DFT results

compound  symmetry  system  experimental value  theory  remark  result
RhAsS  Pmn2$_{1}$  (100) surface plane, film 9.1 angstroms in thickness  bulk RhAsS (phase not stated): band gap = 1.2 eV  DFT-r2SCAN  -  calculated band gap 0.0 eV
SrCaPb$_{2}$Te$_{4}$  P2/m  Al-for-Pb substitution (site 1 of 2), on 1 of 8 sublattice sites  -  DFT-PBEsol  doubtful  substitution energy 1.3 eV
La3CuSiS7  P63  Se substituting for S (site 3 of 3), 1 in 28  -  SevenNet-l3i5 (machine-learned potential)  -  substitution energy 0.5 eV
VCr2Mn3  P4/mmm  (110) surface, 9.9 Å film  -  DFT (LDA)  -  density of states within about 0.2 eV of the Fermi level 1.153 states/eV per atom
Sc2ZnAl3  P63/mmc  (10-10) surface, 13.8 Å film  -  HISS  doubtful: it includes the strain energy of another functional's geometry  surface energy 1.4 J/m2
Ti$_{6}$Pt$_{7}$Al$_{16}$  Fm$\bar{3}$m  Au-for-Pt substitution (site 1 of 2), on 1 of 7 sublattice sites  -  optB86b-vdW  -  density of states within about 0.4 eV of the Fermi level 0.351 states/eV per atom
Bi$_{3}$GaO$_{6}$  P2$_{1}$/c  (001) surface plane, film 8.1 angstroms in thickness  -  HISS+SOC  doubtful: it includes the strain energy of another functional's geometry  surface energy -0.1 J/m2
BaTiO$_{3}$  C2/c  (010) surface plane, film 10.8 angstroms in thickness  -  DFT-HSE06  -  surface energy 0.5 J/m2
MgTaRuCo  F-43m  Ni substituting for Co, 1 in 8  -  DFT (LDA)  doubtful: it includes the strain energy of another functional's geometry  substitution energy 0.2 eV
SrMgAl$_{4}$  P6/mmm  -  -  DFT-HSE06  doubtful: it includes the strain energy of another functional's geometry  energy of formation -0.1 eV/atom
HfTiSb  P4/nmm  -  -  TM  -  density of states within about 0.4 eV of the Fermi level 0.647 states/eV per atom
Ti$_{8}$Si  I4/mmm  (100) surface plane, film 4.3 angstroms in thickness  -  WC  -  work function 2.8 eV
Pb$_{7}$HgTe$_{8}$  Pmmm  neutral vacant Pb site (site 2 of 4), 32-atom supercell, elemental reference states  -  DFT-PBEsol  -  defect formation energy 1.9 eV
Zr2Nb2C3  R-3m  -  -  vdW-DF3-opt2  -  density of states within about 0.4 eV of the Fermi level 0.536 states/eV per atom
MgZn3SSe3  P3m1  (11-20) surface, 9.9 Å film  -  DFT-r2SCAN  -  electron affinity 3.4 eV
SrIr2Si2  I4/mmm  neutral Ir interstitial, 25-atom cell, from the pure elements  -  PET-OMat-S (machine-learned potential)  -  defect formation energy 2.4 eV
Cs$_{2}$IrClBr$_{5}$  I4mm  -  -  DFT (LDA)  doubtful: the smearing may have much effect on the result  spin polarisation near the Fermi level -5.95 %; largest spin moment on one atom 0.195 μB
SrS3  Aea2  -  -  MS1  -  energy of formation -1.1 eV/atom
MgLa$_{2}$CBi  P4/mmm  neutral C-on-Bi antisite, supercell of 40 atoms  -  DFT-HSE06  doubtful  density of states within about 0.4 eV of the Fermi level 0.313 states/eV per atom
Y$_{3}$PdZn$_{2}$  P4/mmm  -  -  MACE-MPA-0 (machine-learned potential)  without LO-TO splitting  top optical phonon 132 cm-1
SrLiBiTe$_{3}$  P2$_{1}$/m  -  -  DFT-r2SCAN  -  mean electron mass 0.23 m_e
MgPb3S4  R-3m  -  -  PET-OMAD-S (machine-learned potential)  -  shear modulus (Hill average) 26.24 GPa; Young's modulus (Hill average) 68.43 GPa; elastic constant C11 84.47 GPa; elastic constant C12 35.98 GPa; elastic constant C13 48.73 GPa; elastic constant C33 91.03 GPa
Zr4CuGa  P4/mcc  -  -  DFT-PBEsol  -  density of states within about 0.4 eV of the Fermi level 1.169 states/eV per atom; shear modulus (Hill average) 25.21 GPa; Young's modulus (Hill average) 70.51 GPa; elastic constant C11 159.7 GPa; elastic constant C12 93.97 GPa; elastic constant C13 100.7 GPa
Al25Te2P27  Imm2  middle pair  -  r²SCAN+D3(BJ)-ATM  doubtful  interaction energy of the pair (negative for attraction) -0.258 eV